Calculated properties

With r2SCAN meta-GGA, we obtain for CaY2GeCl4 (space group P-3m1, trigonal) (gap: G0W0, wavelength: 1064, thickness: 500) a calculated Kane energy parameter of the lowest vertical band-to-band transition of 1.65 eV. With r2SCAN+rVV10, we obtain for BaS2 (space group C2/c) a calculated Kane energy parameter of the lowest vertical band-to-band transition of 0.01 eV. With r2SCAN meta-GGA, we obtain for In2W2O7 (space group P-1, triclinic) a calculated Kane energy parameter of the lowest vertical band-to-band transition of 1.13 eV. Calculations on ordered Cd0.5Zn0.5Se (space group R3m, rhombohedral) with r2SCAN+rVV10 yield a calculated Kane energy parameter of the lowest vertical band-to-band transition of 5.88 eV and a calculated blueshift of the optical absorption onset from the electronic band gap of 0.11 eV. Calculations on Li2CaTeI2 (space group R3m, rhombohedral) with r2SCAN+rVV10 yield a calculated Kane energy parameter of the lowest vertical band-to-band transition of 2.80 eV. Calculations on Ruddlesden–Popper Cs2SnI4 with r2SCAN+rVV10 yield a calculated Kane energy parameter of the lowest vertical band-to-band transition of 4.32 eV. With r2SCAN meta-GGA, we obtain for LaOS (space group C2/m, monoclinic) a calculated Kane energy parameter of the lowest vertical band-to-band transition of 0.05 eV. With DFT (PBE), we obtain for BSeF (space group Amm2, orthorhombic) (gap: HSE06, wavelength: 589, thickness: 500) a calculated Kane energy parameter of the lowest vertical band-to-band transition of 2.68 eV. Calculations on MgInGaTe4 (space group I-4) with r2SCAN+rVV10 yield a calculated Kane energy parameter of the lowest vertical band-to-band transition of 3.48 eV and a calculated blueshift of the optical absorption onset from the electronic band gap of 0.18 eV. With r2SCAN+rVV10, we obtain for Rb2K2BeP2 (space group R-3m, rhombohedral) a calculated Kane energy parameter of the lowest vertical band-to-band transition of 0.00 eV. Calculations on Sn(NH2)I (space group Immm) with r2SCAN meta-GGA yield a calculated Kane energy parameter of the lowest vertical band-to-band transition of 0.00 eV and a calculated blueshift of the optical absorption onset from the electronic band gap of 0.01 eV. Calculations on Hg3BO3 (space group R-3) with r2SCAN meta-GGA yield a calculated Kane energy parameter of the lowest vertical band-to-band transition of 1.75 eV. Calculations on Na2HgO2 (space group I4/mmm) with r2SCAN+rVV10 yield a calculated Kane energy parameter of the lowest vertical band-to-band transition of 0.00 eV. With r2SCAN+D4, we obtain for LaTeCl (space group P4/nmm, tetragonal) a calculated Kane energy parameter of the lowest vertical band-to-band transition of 0.00 eV. With r2SCAN+rVV10, we obtain for Na2Li2CaP2 (space group R-3m, rhombohedral) a calculated Kane energy parameter of the lowest vertical band-to-band transition of 2.31 eV and a calculated blueshift of the optical absorption onset from the electronic band gap of 0.52 eV. With r2SCAN meta-GGA, we obtain for delafossite copper tantalum nitride (space group R-3m, rhombohedral) a calculated Kane energy parameter of the lowest vertical band-to-band transition of 1.71 eV. With r2SCAN+rVV10, we obtain for KI2Cl (space group P2/m, monoclinic) (gap: HSE06, wavelength: 589, thickness: 500) a calculated Kane energy parameter of the lowest vertical band-to-band transition of 0.00 eV. With r2SCAN meta-GGA, we obtain for InGaS2 (space group P63mc) a calculated Kane energy parameter of the lowest vertical band-to-band transition of 2.04 eV and a calculated blueshift of the optical absorption onset from the electronic band gap of 0.23 eV. Calculations on SiClF2 (space group P21/c) with r2SCAN+rVV10 yield a calculated Kane energy parameter of the lowest vertical band-to-band transition of 2.20 eV. With r2SCAN meta-GGA, we obtain for FeZn2H6 (space group Fm-3m, cubic) a calculated Kane energy parameter of the lowest vertical band-to-band transition of 0.01 eV and a calculated blueshift of the optical absorption onset from the electronic band gap of 0.41 eV. Calculations on CsAuBr2Cl (space group I4/mmm, tetragonal) with r2SCAN+rVV10 yield a calculated Kane energy parameter of the lowest vertical band-to-band transition of 3.42 eV. Calculations on delafossite CuAlO2 (space group R-3m) with r2SCAN+rVV10 yield a calculated Kane energy parameter of the lowest vertical band-to-band transition of 3.07 eV. Calculations on Sr3SnTe4 (space group I4/mmm, tetragonal) (gap: HSE06, wavelength: 589, thickness: 500) with r2SCAN meta-GGA yield a calculated Kane energy parameter of the lowest vertical band-to-band transition of 3.52 eV. With r2SCAN+rVV10, we obtain for In2Se2S (space group Cc, monoclinic) a calculated Kane energy parameter of the lowest vertical band-to-band transition of 2.04 eV and a calculated blueshift of the optical absorption onset from the electronic band gap of 0.10 eV.